cubic Rh (Fm-3m), step along [1-10] on the (110) surface, no reconstruction, monolayer-high | DFT-PBEsol (remark: not checked against measurements; not converged with the slab's thickness or the k-mesh; not resolved from the numerical error) | inverse-square step repulsion constant A (A/w² contribution to the step energy per length at separation w): 87 meV Å
cubic W (Im-3m), step along [1-11] on the (110) surface, no reconstruction, monolayer-high | DFT-PBEsol (remark: not checked against measurements; not resolved from the numerical error) | inverse-square step repulsion constant A (A/w² contribution to the step energy per length at separation w): -7 meV Å